Task: estimate the linear response in r²SCAN result for orthorhombic Sm2Pt3Ga5 in Ibam, no. 72.
Answer: e-ph coupling parameter λ from the r²SCAN meta-GGA 0.61

Task: estimate the linear response in r²SCAN result for WCoB in Pnma.
Answer: e-ph coupling parameter λ from the r²SCAN meta-GGA 0.12

Q: What does linear response in r²SCAN give for B1 zirconium mononitride?
A: The e-ph coupling parameter λ from the r²SCAN meta-GGA is 0.84.
In the lab, it shows an electron–phonon coupling constant of 0.67.

Task: estimate the linear response in r²SCAN result for hexagonal BaYCd4 in P6/mmm, no. 191.
Answer: e-ph coupling parameter λ from the r²SCAN meta-GGA 0.51

Task: estimate the linear response in r²SCAN result for trigonal Mo2Si in P-31m, no. 162.
Answer: e-ph coupling parameter λ from the r²SCAN meta-GGA 0.39

Task: estimate the linear response in r²SCAN result for tetragonal NdCu2Ge2 in I4/mmm, no. 139.
Answer: e-ph coupling parameter λ from the r²SCAN meta-GGA 0.29

Q: What does linear response in r²SCAN give for trigonal TaGeSi in P3_212, no. 153?
A: The e-ph coupling parameter λ from the r²SCAN meta-GGA is 0.67.

Q: What does linear response in r²SCAN give for tetragonal Ta7W5 in P4/mmm, no. 123?
A: The e-ph coupling parameter λ from the r²SCAN meta-GGA is 0.56.